MACE-MPA-0 (machine-learned potential) predicts that V6OsGe [Pm-3] (+3% uniaxial strain along [110]) has an elastic strain energy of 8.300 meV atom⁻¹ and a σ_uniaxial (tensile > 0) of 6.692 GPa.